r2SCAN+rVV10 run on single Re atom on freestanding 1H-MoSe2 monolayer with two adjacent Se column vacancies (four Se atoms missing), adsorption site, 77-atom periodic sheet finished: highest filled level relative to the vacuum (on the atom's side) = -5.30 eV, lowest empty level relative to the vacuum (on the atom's side) = -4.71 eV
LAK on r2SCAN geometries run on amorphous 2:1:3 indium-gallium-zinc oxide, O atom (bonded to 2 In, 1 Ga and 1 Zn; 3.82 Å from the defect) at an O vacancy holding one H (charge -1; as H on metal; the missing O was bonded to 3 In; nearest metals In at 2.1 Å, In at 2.6 Å, In at 2.6 Å, Ga at 2.6 Å and Ga at 3.1 Å) (remark: such values missed their lab check; a learned potential made the glass; the structure isn't a minimum in HSE06; it may ionize in a larger cell; metals trap two of the electrons, and in HSE06 such forms are almost never as stable as charge +1) finished: quadrupole coupling C_Q of ¹⁷O = 1.79 MHz
PBEsol ΔSCF on r2SCAN+rVV10 geometries run on bare Si(100), with buckled dimers (p(2×2)), Ru atom (in O4Ru; bonded to 4 O) of reacted RuO4 (inserted into a surface Si-Si bond), coverage 0.85 per nm² (remark: not checked against measurements; other products may be lower; less sure, as electrons probably drifted into a level that the hole pulls down; about the mean of a spin-split line; less sure for a transition metal in a compound) finished: core-level Ru 3d5/2 binding-energy shift (relative to Ru bonded to 4 O in gaseous RuO4) = -9.42 eV
ωB97X-D3(BJ) run on gaseous dmap⁺, singlet, rearranged, cation of: 1-dimethylamino-2-propoxyl radical finished: Hirshfeld charge on the O atom = -0.20 e
DFT (PBEsol) run on Rh(111) (clean), band of the in-plane vibration of H bonded to three Rh (the lower in wavenumber of 2 such; 2 modes per cell) at the reacting site after the step H2 → H* + H* (H2 dissociates at a bond to H), computational cell 1.0 nm² in area (remark: not checked against measurements; the product may have lower forms) finished: infrared intensity (per cell, field normal to the surface) = 0.0 km/mol
DFT (PBEsol) run on Ir(111) (clean), band of the C-H stretch of CH3 bonded to O (the 3rd highest in wavenumber of 3 such; one mode per cell) at the reacting site before the step OMe* + H* → MeOH (earlier: MeOH dissociates at a bond to H), computational cell 1.0 nm² in area (remark: such values missed their lab check in r2SCAN+rVV10) finished: harmonic wavenumber = 2432 cm-1
HSE06 on r2SCAN geometries run on amorphous oxide of Ga and Zn in the atomic ratio 1:1, O atom (bonded to 1 Ga and 3 Zn; 3.82 Å from the defect) at an O vacancy holding one H (charge -1; as H on metal; the missing O was bonded to 2 Ga and 1 Zn; nearest metals Zn at 1.7 Å, Ga at 1.7 Å, Ga at 2.1 Å, Zn at 3.4 Å and Ga at 3.5 Å) (remark: such values missed their lab check; a learned potential made the glass; metals trap two of the electrons) finished: quadrupole coupling C_Q of ¹⁷O = 3.68 MHz
PBEsol on r2SCAN+rVV10 geometries run on isolated TiO2(101) slab of 6 cation layers cleaved from bulk anatase (I41/amd), (2×1) slab cell, clean, 2 Sm-for-Ti substitution and 1 V_O per 39 Å² surface unit cell, dopants at the slab centre (remark: not checked against measurements) finished: solution energy (taking up bixbyite Sm2O3 and giving off rutile TiO2) = 0.875 eV per Sm, magnitude of the change on doping in the vacuum-level step = 0.31 eV